HISS + one-dimensional multiphonon theory with HSE06 coupling run on monoclinic HfO2 (P21/c), interstitial Mo, net spin 2 μB at charge +2 and 1 μB at charge +1, in a metastable form at charge +1 (remark: other routes probably dominate; depends on where the coupling is taken; such values missed their lab check badly, and real capture can be far faster) finished: direct multiphonon capture cross-section at 300 K (electron capture at charge +2) = 2.4e-21 cm²
HSE06 + one-dimensional multiphonon theory run on wurtzite GaN (P63mc), niobium-on-gallium substitution (Nb_{Ga}), net spin moment: 1 μB for charge +1, 2 μB for charge 0 (remark: other routes probably dominate; such values missed their lab check badly, and real capture can be far faster) finished: direct multiphonon capture cross-section at 300 K (electron capture at charge +1) = 2.4e-17 cm², direct multiphonon capture cross-section at 150 K (electron capture at charge +1) = 2.5e-17 cm², direct multiphonon capture cross-section at 450 K (electron capture at charge +1) = 2.5e-17 cm², direct multiphonon capture coefficient at 300 K (electron capture at charge +1) = 6.2e-10 cm³/s, activation energy of the capture cross-section near 300 K (electron capture at charge +1) = 0.00 eV
r2SCAN + one-dimensional multiphonon theory with HSE06 coupling run on β-Si3N4, selenium-on-nitrogen substitution (Se_{N}), 3-fold Si-coordinated N site, mean distance 1.73 Å, total magnetic moment 1 μB for q = +2 and 0 μB for q = +1, metastable configuration for q = +1 (remark: one charge would lose its carrier to a band; such values missed their lab check badly, and real capture can be far faster) finished: direct multiphonon capture cross-section at 300 K (hole capture at charge +1) = 2e-22 cm²
HISS + one-dimensional multiphonon theory with HSE06 coupling run on InGaZnO4 (P2/m), Rh on Ga's site, with its cations ordered, net spin 0 μB at charge +2 and 1 μB at charge +1 (remark: such values missed their lab check badly, and real capture can be far faster) finished: direct multiphonon capture cross-section at 300 K (hole capture at charge +1) = 5.7e-19 cm²
HSE06 + one-dimensional multiphonon theory run on 4H-SiC, arsenic-on-silicon substitution paired with a carbon vacancy (As_{Si}–V_{C}), hh configuration (C at an h site, Si at an h site), magnetic moment 1 μB in charge state +2 and 0 μB in charge state +1 (remark: other routes probably dominate; depends on where the coupling is taken; such values missed their lab check badly, and real capture can be far faster) finished: direct multiphonon capture cross-section at 300 K (hole capture at charge +1) = 2.1e-20 cm², direct multiphonon capture cross-section at 150 K (hole capture at charge +1) = 2.5e-21 cm², direct multiphonon capture cross-section at 450 K (hole capture at charge +1) = 6.5e-20 cm², direct multiphonon capture coefficient at 300 K (hole capture at charge +1) = 1.9e-13 cm³/s, activation energy of the capture cross-section near 300 K (hole capture at charge +1) = 0.08 eV
r2SCAN + one-dimensional multiphonon theory with HSE06 coupling run on c-Si, interstitial germanium atom (Ge_{i}), μ_tot(q = +1) = 1 μB, μ_tot(q = 0) = 0 μB, q = +1 in a metastable atomic configuration (remark: one charge is never the lowest (negative U); one vibration describes it poorly; from an extrapolated curve; other routes probably dominate; such values missed their lab check badly, and real capture can be far faster) finished: direct multiphonon capture cross-section at 300 K (electron capture at charge +1) = 1.6e-16 cm²
r2SCAN + one-dimensional multiphonon theory with HSE06 coupling run on α-Al2O3 (R-3c), Sb on Al's site, net spin 0 μB at charge +2 and 1 μB at charge +1 (remark: one charge is never the lowest (negative U); from an extrapolated curve; other routes probably dominate; such values missed their lab check badly, and real capture can be far faster) finished: direct multiphonon capture cross-section at 300 K (electron capture at charge +2) = 3.8e-16 cm²
DD-r2SCAN + one-dimensional multiphonon theory with HSE06 coupling run on α-quartz SiO2, hafnium-on-silicon substitution paired with an oxygen vacancy (Hf_{Si}–V_{O}), net spin moment: 0 μB for charge 0, 1 μB for charge -1 (remark: the same atoms are lower as another defect; from an extrapolated curve; such values missed their lab check badly, and real capture can be far faster) finished: direct multiphonon capture cross-section at 300 K (electron capture at charge 0) = 6.7e-16 cm²